| Crystal | System | Method | Remark | Out-of-plane electric field in the film (negative if it opposes the polarization) [MV/cm] |
|---|---|---|---|---|
| wurtzite Al₀.₆₇Sc₀.₃₃N(0001) film sandwiched between Ti-terminated TiN(111) electrodes under short-circuit conditions | 8 cation planes thick, ordered alloy with zigzag chains of the rarer cation, rock-salt TiN strained to fit the film, single domain, with Mg in place of all the outermost cations at its top interface, polarized toward the top interface | PBEsol on r2SCAN+rVV10 geometries | not checked against measurements; the electrode is strained by up to 5.6%; an interface reacted | 3.1 |